| Compound | Symmetry | Case | Functional | Surface energy σ [J/m2] |
|---|---|---|---|---|
| half-Heusler YNiBi(3 1 0) surface | - | no spin | r²SCAN+rVV10 | 1.5 |
| M'-type YTaO4(1 1 -1) surface | - | - | r2SCAN | 1.0 |
| TiV5(1 1 0) surface | #2 | - | r2SCAN | 2.3 |
| TiIrSi | Pnma | (210) surface | r2SCAN | 2.2 |
| Sc3Fe7B2(11-26) surface | #166 | - | r2SCAN | 2.3 |
| antiperovskite Ca3BiN(2 1 1) surface | #221 | - | r2SCAN | 1.0 |
| Zr9S2(1 0 1) surface | #141 | - | r2SCAN | 1.7 |
| Ti2MnFe3 | P63/mmc | (10-13) surface | r2SCAN | 2.4 |
| Sr2Al3Si(1 1 1) surface | #25 | - | r2SCAN | 0.8 |
| Na2Te4O9(-1 1 1) surface | #2 | - | r2SCAN | 0.3 |
| CaNi3Zn2 | P6/mmm | (20-21) surface, no spin | r2SCAN | 1.5 |
| Y2Ru(1 0 0) surface | #140 | - | r2SCAN | 0.9 |
| Fe5Co4Ge(3 1 0) surface | #12 | - | r2SCAN | 2.5 |
| Mn2RhPb(1 0 3) surface | #119 | - | r2SCAN | 1.0 |
| MgAl2SiN4 | I-42m | (103) surface | r2SCAN | 2.9 |
| CaIr3B2(10-11) surface | #191 | - | r2SCAN | 2.0 |
| Ca3GaN(1 1 1) surface | #221 | - | r2SCAN | 0.8 |
| ScCrTeO6(2-1-14) surface | #163 | - | r2SCAN | 1.4 |
| Ba3AlO5(1 1 2) surface | #140 | - | r2SCAN | 0.7 |
| C6O3N6 | P21 | (012) surface | r²SCAN+D4 | 0.1 |
| Zn2SiO5 | Imm2 | (010) surface | r²SCAN+rVV10 | 1.1 |
| half-Heusler TiRhSb(1 1 0) surface | - | - | r2SCAN | 1.7 |
| MgPdAu4(1 3 -1) surface | #12 | - | r2SCAN | 1.0 |
| TaFeAs(1 0 1) surface | #62 | - | r2SCAN | 1.8 |